Calculated properties

Q: What does LAK ΔSCF on r²SCAN geometries give for an O atom (neighbours Ga at 1.90 Å (which has 3 O), Zn at 2.00 Å (4 O), Zn at 2.00 Å (4 O), Zn at 2.03 Å (4 O); 2.86 Å from the defect) at an O vacancy holding one H (charge -1; as H on metal; the missing O was bonded to 1 Ga and 2 Zn; nearest metals Zn at 1.8 Å, Zn at 2.1 Å, Zn at 2.7 Å, Zn at 2.7 Å and Ga at 2.9 Å) in amorphous oxide of Ga and Zn in the atomic ratio 1:5 (remark: not checked against measurements; a learned potential made the glass; metals trap two of the electrons, and in HSE06 such forms are almost never as stable as charge +1; without the cell's charged background, about 0.2 eV higher per unit of positive charge)?
A: The core-electron binding energy shift ΔCEBE of O 1s from the O mean in the defect-free film is 0.00 eV.

Task: estimate the rev-vdW-DF2//r²SCAN+rVV10 result for the removal of one surface atom as SiHF(g) on 2×1-reconstructed Si<sub>0.5</sub>Ge<sub>0.5</sub>(100) surface, one H on each dimer atom, after it has adsorbed 0.8 HF per nm² (1.23 nm² cell) (remark: not checked against measurements; a rebuilt layer, which a real surface needn't reach; an upper bound; one random arrangement of the alloy).
Answer: minimum removal energy over the sites sampled, any ligands coming from the surface 3.78 eV

Task: estimate the r²SCAN+rVV10 result for P21/c ZrO<sub>2</sub> with 6.25% of the cations replaced by La, charge-balanced by O vacancies at 1.56% site concentration (stress-free, one quasi-random Zr30La2O63 cell) (remark: not checked against measurements).
Answer: mean electronic dielectric constant 4.87

Q: What does PBE0-D3(BJ)/SMD//B3LYP-D4 give for the rupture of the Si–Br bond of the post-halogen-etch silicon model cluster Si(SiH<sub>3</sub>)<sub>3</sub>–Br by NH<sub>3</sub>(aq) (3 further explicit waters, etchant at 1 mol/L, associative path) (remark: this method missed its lab check)?
A: The Gibbs free energy of activation ΔG‡ at 25 °C for the greatest climb from the reactants or any previously reached minimum is 47.5 kJ mol⁻¹ and the log10 of the per-bond transition state theory rate in s⁻¹ at 25 °C in 1 M etchant is 4.5.

Task: estimate the r²SCAN-D4//ωB97X-D3(BJ) result for the gas-phase dissociative ionization e⁻ + ZnMeCl → ZnCl + CH3⁺ + 2 e⁻ (remark: not checked against measurements).
Answer: thermodynamic threshold energy at 0 K 13.16 eV

Q: What does HSE06-D3(BJ)//r²SCAN+rVV10 give for the reaction Al* + 3 F* + Hdmae(g) → Al vacancy + AlF2(dmae)(g) + HF(g) (dmae = 2-dimethylaminoethoxide) at a top Al atom (originally bonded to 3 O and 3 F) on (0001) surface of fluorinated α-Al<sub>2</sub>O<sub>3</sub>, 15.3 F atoms/nm² (1.37 nm² cell) (remark: r2SCAN+rVV10 missed its lab check on which materials etch)?
A: The energy of the overall reaction per atom removed is 3.72 eV.

Q: What does ωB97M-V//r²SCAN+rVV10 give for H<sub>2</sub>S on AlN(10-10) (F on every top Al, H on every top N, one each) (coverage 1.08 per nm², intact) (remark: not checked against measurements)?
A: The binding energy to the surface (negative if bound) is -0.47 eV.

Task: estimate the r²SCAN on r²SCAN+rVV10 geometries result for a surface Rh atom (bonded to H and 9 Rh; level with the adsorbate-free surface's top heavy atom; one of 3 alike) beside the adsorbed product of the step OH* → O* + H* (earlier: OH is adsorbed alone) on bare Rh(111) (coverage 1.01 per nm²) (remark: the product may have lower forms).
Answer: Bader charge on Rh in the ground state 0.01 e, Bader atomic charge q(Rh) in the core-hole final state, hole charge counted -0.12 e and max–min spread in initial-state Rh 3d5/2 chemical shifts among like atoms 0.10 eV

Q: What does r²SCAN ΔSCF give for an O atom (bonded to 2 Hf at 2.03 to 2.12 Å and 1 Zr at 2.21 Å; 4.6 Å into the orthorhombic Hf0.5Zr0.5O2 from the electrode's outer plane that the polarization points towards) in a stack of orthorhombic Hf<sub>0.5</sub>Zr<sub>0.5</sub>O<sub>2</sub> capacitor with W(001) electrodes and 6.0 excess oxygen atoms per nm² (remark: atoms' shifts narrowly missed their lab check; one small model of the interface; the stack has a lower, rebuilt form; the shift's zero is unsure by a few tenths of an eV)?
A: The ΔE<sub>B</sub>(O 1s) relative to the average at 3–5.5 Å from the metal in orthorhombic Hf<sub>0.5</sub>Zr<sub>0.5</sub>O<sub>2</sub> is -0.27 eV.

Task: estimate the r²SCAN+rVV10 result for a pseudomorphic Al film on Rh(100) (1 monolayer).
Answer: work function 4.63 eV, shortest bond from the contact layer to a substrate Rh atom 2.52 Å, mean Bader charge per first-layer atom 1.47 e and top-layer spin magnetic moment per atom (Hirshfeld, absolute value) 0.00 μB

Task: estimate the DD-PBE0 on r²SCAN geometries result for an extra Na atom in silicon-rich hydrogenated amorphous silicon nitride (SiN:H) with 13% H (charge 0, mean over cells) (remark: not checked against measurements; the glass is a bond-switching model; charge or spin leaves the guest in some cells; a lower path may be missing).
Answer: migration barrier over 10 Å from the lowest-energy site 2.37 eV

Q: What does B2GP-PLYP-D3(BJ)//ωB97X-D3(BJ) give for gaseous Fe(C6H6) (name: (benzene)iron) (remark: not checked against measurements)?
A: The vertical ionization potential is 5.82 eV and the EA_v is 0.10 eV.